DFT results

According to r2SCAN+rVV10, Pb(111) on top of Pd2Si(11−21) has an ideal work of separation of 1.49 J/m^2, a work of adhesion (limited to the metal's work of cohesion) of 0.93 J/m^2, a Young–Dupré contact angle of 0 degrees and an interface spacing of 2.13 angstrom.

At the r2SCAN+rVV10 with HSE06 band edges level, Al(100) on top of TiP2S6(100) (remark: this method failed a lab check: a barrier's change between two metals on one substrate) shows a barrier height ΦBn of 0.52 eV and a barrier height ΦBp of 1.81 eV.

According to HSE06 + SOC, In0.875Al0.125As/InAs0.6875P0.3125 on InP(001) has a conduction band step from In0.875Al0.125As to InAs0.6875P0.3125 of -0.029 eV, a valence band step from InAs0.6875P0.3125 to In0.875Al0.125As of 0.060 eV, a computed band gap Eg of In0.875Al0.125As of 0.600 eV and a computed band gap Eg of InAs0.6875P0.3125 of 0.631 eV.

At the r2SCAN+rVV10 level, a Nb2B3(010)/MgF2(110) junction shows a shortest film–substrate distance of 2.18 angstrom and an interface dipole of 0.04 eV.

According to HSE06 + SOC, Al0.8125Ga0.1875P/AlP on GaP(001) has a conduction band step from Al0.8125Ga0.1875P to AlP of -0.110 eV, a valence band step from AlP to Al0.8125Ga0.1875P of 0.106 eV, a computed band gap Eg of Al0.8125Ga0.1875P of 2.208 eV and a computed band gap Eg of AlP of 2.204 eV.

According to r2SCAN with HSE06 band edges, Cr3Ga/diamond(110) (remark: this method failed its lab check) has a barrier height ΦBn of 4.17 eV and a barrier height ΦBp of 1.13 eV.

According to r2SCAN+rVV10, an AlInAs2(100) [zincblende (110)]/InGaP2(100) [zincblende (110)] junction has a work of separation W_sep of 1.94 J/m^2, a shortest cross-interface distance d_min of 2.36 angstrom and an interface dipole of -0.15 eV.

According to r2SCAN+rVV10, Pb(111) on top of YVO4(110) (remark: this method failed a lab check: a work of adhesion's change between two substrates) has an ideal work of separation of 0.36 J/m^2, a work of adhesion (limited to the metal's work of cohesion) of 0.36 J/m^2 and a Young–Dupré contact angle of 103 degrees.

At the r2SCAN+rVV10 level, GaAs(110) on Si3Ge(112) [diamond structure (110)] (remark: not checked against measurements) shows a valence band step from Si3Ge to GaAs of -0.15 eV and a conduction band step from Si3Ge to GaAs of 0.32 eV.

At the dielectric-dependent PBE0 level, amorphous AlSmO3 on 4H-SiC (remark: a learned potential made the glass; 4f levels left out) shows a computed forbidden gap width of the dielectric of 6.228 eV.

According to r2SCAN with HSE06 band edges, an Ir3Pt gate electrode on HfO2 (remark: a learned potential made the glass; doubtful) has a barrier height ΦBp of 2.966 eV.

At the r2SCAN+rVV10 level, an AlB2-type YSi2(10-10)/Ag2ZnSnS4(110) junction (remark: this method failed a lab check: work of separation) shows an ideal work of separation of 1.02 J/m^2.